First-principles data

[r²SCAN with the gap of HSE06, with independent particles] tetragonal BaC2 (space group I4/mmm): extinction coefficient k of the film at 193 nm = 0.44, Re(ñ) of the film at 193 nm = 2.09
[r²SCAN+rVV10] Cu₂H (space group P3̄m1, No. 164): ΔHf = 0.10 eV per atom
[DFT-PBEsol] Ru₄NdLa₄As₂P₂O₆ (space group I4/mmm, No. 139): ρ(300 K) = 31.8 μΩ·cm
[a fit to the RPA's screening (on r²SCAN's bands)] MgAl2SiF12 (space group R-3): inverse screening length μ = 1.50 Å⁻¹
[DFT-PBEsol] Ba4Sn3SbO12 (space group Im-3m): ΔHf = -2.25 eV per atom
[r²SCAN+rVV10] Mg₂LiSbP(112) slab (space group Cm, No. 8): E_surf = 0.60 J/m²
[DFT-r2SCAN] MoSi2-type Zr2Pd (space group I4/mmm): net spin moment = 0.00 Bohr magnetons per atom
[DFT-r2SCAN] Nb₄As₃N(101̄2) slab (space group P6₃/mmc, No. 194): vacuum work function = 4.00 eV